First-principles data

Compound; Space group; Case; Theory; Remark; Result
hcp aluminum; -; under uniaxial strain of -1.6% in the [0001] direction; vdW-DF2; -; "density of states within about 0.2 eV of the Fermi level 0.424 states/eV per atom; mean Fermi velocity 15.29 10⁵ m/s; uniaxial stress, positive in tension -1.008 GPa"
rhombohedral ordered Ga0.4Al0.6As0.4Sb0.6; R3m; under 1.5 GPa; HSE12s; without LO-TO splitting; top optical phonon 358 cm⁻¹
orthorhombic IrRuY; Imma; +3% (001) biaxial strain; DFT (PBEsol); -; lowest optical phonon at the zone centre (negative if imaginary) 24.41 cm⁻¹
hexagonal AlGa4Sr; P6/mmm; constrained to the SrMgGa4 lattice; rMS-RPBEl; -; theoretical band gap 0.00 eV
rhombohedral AlGa2La4; R-3m; -; BEEF-vdW; -; volume 29.8 Å³ per atom
orthorhombic Ge3HfO8; Cmmm; -; SCAN; -; theoretical smallest direct gap 2.506 eV
orthorhombic LiSiSr2; Amm2; -; vdW-DF3-opt1; doubtful: it includes the strain energy of another functional's geometry; energy of formation -0.23 eV per atom
WGeSi; P4/mmm; -; DFT-LDA; doubtful: it includes the strain energy of another functional's geometry; energy of formation -0.20 eV per atom
Y2Ir3Ga; R-3m; -; DFT (PBEsol); -; "elastic constant C33 286.6 GPa; elastic constant C44 45.41 GPa; Drude plasma energy (mean over directions) 3.891 eV; Drude plasma energy (in the basal plane) 3.240 eV; Drude plasma energy (along c) 4.943 eV; resistivity times mean free path, ρλ (mean over directions) 15.06 10⁻¹⁶ Ω m²"
hexagonal ordered Zr2In0.5Al0.5; P-6m2; -; HSE12; -; lowest optical phonon at the zone centre (negative if imaginary) 88.40 cm⁻¹
tetragonal Al2Mo2Ti; P4/mbm; -; DFT (PBEsol); -; energy of formation -0.20 eV per atom
VPd3; Pm-3m; -; HSE06 hybrid DFT; doubtful; lowest optical phonon at the zone centre (negative if imaginary) 122.9 cm⁻¹
hexagonal In3IrMg3Ni2; P-62m; -; r2SCAN meta-GGA; -; "lattice constant a 7.525 Å; lattice constant c 3.129 Å; density 7.869 g/cm³; mean distance to the nearest neighbour 2.715 Å"
orthorhombic Al3HfIr3Mg3Zr2; Imm2; -; vdW-DF3-opt1; -; volume 16.4 Å³ per atom
hexagonal Mg3PdSi2Y3; P-62m; -; optB86b-vdW; -; volume 21.1 Å³ per atom
triclinic HfS3Te3TiZr; P1; -; HSE06+D3(BJ); -; volume 24.2 Å³ per atom